Simulation summary

## MgNi2Ga (space group P4/mmm), on the lattice of MgPd2Ga
SCAN results
density of electronic states g(E) within roughly 0.2 eV on either side of the Fermi level: 0.447 states/eV per atom
average electron speed at the Fermi level: 5.649 10⁵ m/s
spin polarization near E_F: 9.06 %
maximum local spin moment: 0.228 μB